Simulation summary

1. Sn2P2S6 (space group P21/c), (001) surface, ending in S over Sn: DFT (r2SCAN) direction-averaged surface stress (tensile positive) 0.2 N/m